Calculated properties

| compound | symmetry | theory | average volume per atom [Å^3/atom] |
|---|---|---|---|
| La2SbSe | Imma | PBEsol | 30.5 |